BiCoMn₂O₆ in P2₁/c, monoclinic by r2SCAN+U+rVV10 (remark: the magnetic order is undecided) => largest atomic moment 3.32 μB, magnetisation 0.43 T, size of the spin polarisation at Fermi level 100 %, lead of parallel spins over the best other order -17 meV per magnetic atom
ZrSi₂N₄ in P2₁/c, monoclinic by DFT (r2SCAN) => net magnetic moment 0.00 μB/atom
In2SnO5 in P1 by r2SCAN+rVV10 => calculated band gap 1.60 eV
Ti₃BO (201) in Pnma, orthorhombic by DFT (r2SCAN) => surface energy 2.37 J/m2
BaFe₄O₇ in P6₃/m, hexagonal by r2SCAN+U => net magnetic moment 0.00 μB/atom
CaNiAu₅As₃ in P1, triclinic by DFT (r2SCAN) => volume 18.9 Å³/atom
Zn₂SbAs in P2₁2₁2₁, orthorhombic by r2SCAN+rVV10 => formation energy -0.10 eV/atom
MgMoO4 in F-43m by DFT (r2SCAN) => shear modulus 11 GPa, Young's modulus 32 GPa